DFT results

Compound, Space group, System, Method, Result
CuPdO₂, I4₁22, temperature: 300, r2SCAN+U, relative weight of four-phonon processes in the scattering of heat-conducting phonons at 300 K (r2SCAN+U Boltzmann transport) 11.0 %; mean free path at which the normalized cumulative κ_ph reaches 0.5 at 300 K in r²SCAN+U BTE calculations 188.1 nm; relative increase in r²SCAN+U κ_ph at T = 300 K with isotope scattering switched off 6.5 %
Ag₃CuO₂, R-3m, -, r2SCAN+U, theoretical density 7.00 g/cc; energy above the convex hull of competing phases 76 meV/atom